When trigonal WSSe (space group P3m1, trigonal) ((0001) in-plane biaxial strain of +1.5%) is calculated with r2SCAN+D3(BJ), the average volume per atom is 19.6 Å3/atom.
When tetragonal Mo₃GeSi₅ (space group I4mm, tetragonal) is calculated with optPBE-vdW, the average volume per atom is 14.1 Å3/atom.
When trigonal SnPt₃Te₈ (space group P3̄m1, trigonal) ((0001) in-plane biaxial strain of +2%) is calculated with r2SCAN+D3(BJ), the average volume per atom is 26.5 Å3/atom.
We ran PBEsol on orthorhombic Cu₂MnHfS₄ (space group Fmm2, orthorhombic) and found that its average volume per atom is 19.3 Å3/atom.